Calculated properties

Within HSE06 on r²SCAN geometries, ZnO (P63mc) with I on 2.78% of the O sites (1.2×10²¹ cm⁻³) (periodic array of neutral dopants, at the undoped r2SCAN lattice, no spin-orbit coupling) (remark: not checked against measurements) is found to have a root-mean-square matrix element for electron scattering by dopants, multiplied by the cell volume, at wavevector transfer 0.60 Å⁻¹ and 1.05 eV from the band edge of 98 eV Å³.